Simulation summary

surface-fluorinated (-111)-oriented monoclinic HfO2 (fluorine areal density 18.3 nm⁻²), surface Hf atom (bonded to 5 F and 3 O; 2.0 Å below the adsorbate-free surface's top heavy atom) beside intact adsorbed acetylacetone (enol), coverage = 0.76/nm2 / PBEsol ΔSCF on r2SCAN+rVV10 geometries (remark: its lab check passed, but had no case like this; the surface is metastable, as it has a lower form; its calibration, in a metal, may not carry over; a bond of the surface opens; less sure for a transition metal in a compound) / Hf 4f7/2 core-electron binding energy (CEBE) from the adsorbate-free substrate's vacuum level on a scale anchored to one measured line: 24.15 eV